Simulation summary

DFT (r2SCAN) gives Ga<sub>i</sub> (q = 0) in ordered Sc<sub>0.25</sub>Ga<sub>0.125</sub>Al<sub>0.625</sub>N (space group Cm) (32-atom supercell, referenced to the pure elements) a formation energy E<sub>f</sub> of 8.13 eV.
r2SCAN+SOC gives v<sub>Ga</sub> (q = 0) in PtPdAgGa (space group P4mm) (32-atom supercell, referenced to the pure elements) (remark: doubtful: it includes the strain energy of another functional's geometry) a formation energy E<sub>f</sub> of 1.67 eV.
DFT (r2SCAN) predicts that a neutral Cu-on-Ni antisite in Ni2CuSb (space group Fm-3m) (32-atom cell, from the pure elements) has a formation energy E<sub>f</sub> of 0.54 eV.
hybrid DFT (HSE06) gives neutral antisite vanadium on the P sublattice in VP<sub>2</sub>O<sub>7</sub> (space group P1) (40-atom supercell, referenced to the pure elements) a formation energy E<sub>f</sub> of -0.29 eV.
DFT-LDA predicts that Va<sub>Ir</sub> (q = 0) (site 2 of 2) in VMoIr<sub>6</sub> (space group P-6m2) (24-atom supercell, referenced to the pure elements) (remark: doubtful: it includes the strain energy of another functional's geometry) has a formation energy E<sub>f</sub> of 3.67 eV.
DFT (r2SCAN) predicts that Te<sub>S</sub> (q = 0) in CdZn<sub>2</sub>STe<sub>2</sub> (space group P3m1) (24-atom supercell, referenced to the pure elements) has a formation energy E<sub>f</sub> of 0.77 eV.
DFT (r2SCAN) gives v<sub>As</sub> (q = 0) (site 2 of 2) in TaNb<sub>5</sub>As<sub>2</sub>P<sub>4</sub> (space group Cm) (36-atom supercell, referenced to the pure elements) a formation energy E<sub>f</sub> of 4.04 eV.
DFT (r2SCAN) gives a neutral La vacancy in Sr2LaMn2O7 (space group I4mm) (48-atom cell, from the pure elements) (remark: doubtful: two programs disagree under PBEsol) a formation energy E<sub>f</sub> of 8.30 eV.
hybrid DFT (HSE06) gives a neutral Cu-on-Ge antisite in Cu3Ge (space group P63/mmc) (24-atom cell, Cu-rich) (remark: doubtful: it includes the strain energy of another functional's geometry) a formation energy E<sub>f</sub> of -0.09 eV.
r2SCAN+SOC gives v<sub>Au</sub> (q = 0) (site 5 of 5) in PdAu<sub>12</sub>Ag<sub>3</sub> (space group P4/mmm) (32-atom supercell, referenced to the pure elements) (remark: doubtful: it includes the strain energy of another functional's geometry) a formation energy E<sub>f</sub> of 0.58 eV.
N12 predicts that a neutral Ge vacancy (4-fold site) in Ba2Pd4AuGe3 (space group P-4m2) (30-atom cell, from the pure elements) (remark: doubtful: it includes the strain energy of another functional's geometry) has a formation energy E<sub>f</sub> of 0.88 eV.
hybrid DFT (HSE06) gives As<sub>Ga</sub> (q = 0) (site 2 of 3) in ordered Ga<sub>1.5</sub>Al<sub>0.5</sub>NAs (space group Cm) (32-atom supercell, referenced to the pure elements) (remark: doubtful: it includes the strain energy of another functional's geometry) a formation energy E<sub>f</sub> of 2.03 eV.